Calculated properties

## Ga8PAs7 (R3m), on the lattice of In8PAs7
PBE0 results
calculated smallest direct gap: 0.395 eV

## Cs2SrZnI2Br4 (I4/mmm)
hybrid DFT (HSE06) results
calculated smallest direct gap: 3.543 eV

## Cs2AuAs (Cmcm), at 6 gigapascals
hybrid DFT (HSE06) results
calculated smallest direct gap: 1.292 eV

## BeZn3STe3 (R3m)
hybrid DFT (HSE06) results
calculated smallest direct gap: 2.297 eV